Computed values

Formula; Space group; System; Theory; Remark; Result
lutetium fluoride (LuF₃); Pm-3m; neutral V_Lu defect, 32-atom cell; r2SCAN+D3(BJ)-ATM; -; "total spin magnetic moment of the cell 3 μ_B; highest spin moment of any atom 0.474 μ_B"
lanthanum scandium oxide (La₃ScO₆); R3; -; r²SCAN; -; "vt (polycrystal) 2.833 km/s; Debye temperature from elastic wave velocities 377.4 K"
Mg5LaY2; I4/mmm; (100) surface, 7.9 Å film; PBEsol; -; work function 3.55 eV
Sc2Ga3AlN6; C2/m; (100) surface, 4.5 Å film; HSE06; -; calculated energy gap 0.93 eV
WAlO4; Cmmm; (100) surface, 15.9 Å film; WC; doubtful: it includes the strain energy of another functional's geometry; specific surface energy 2.55 J/m2
tetragonal O₃W; P4/ncc; In_W defect, 1 in 8; PBEsol; -; energy of substitution 9.06 eV
Zr₄NbNi₅Sn₅ intermetallic; R3m; Cd_Sn defect (site 5 of 5), 1 in 15; r²SCAN; -; "a-axis lattice constant 4.300 Å; c 52.73 Å; mean dopant–neighbour distance over the 4 closest atoms 2.706 Å; change in cell volume per atom 0.004 %"
Sc6SiS5; C2/m; (010) surface, 16.5 Å film; r²SCAN; -; average DOS within approximately ±0.2 eV of the Fermi level 0.491 states/eV per atom
ZnAl3; P4/mmm; (110) surface, 8.0 Å film; HISS; doubtful; work function 4.56 eV
As₃Cu₄GeSr₂; P-4m2; neutral V_Sr defect, 30-atom cell; r²SCAN; -; "mean radial displacement of the defect's first coordination shell (positive outward) -0.047 Å; largest displacement of a host atom 0.121 Å"
magnesium zinc selenide (MgZn₄Se₅); I-4; (100) slab, 18.0 Å film; BEEF-vdW; doubtful: it includes the strain energy of another functional's geometry; specific surface energy 0.69 J/m2
MoRh₂Co intermetallic; I4/mmm; (100) slab, 5.6 Å film; r²SCAN; -; "average DOS within approximately ±0.2 eV of the Fermi level 1.101 states/eV per atom; spin polarisation of the electronic states near the Fermi level -2.92 %; highest spin moment of any atom 2.124 μ_B"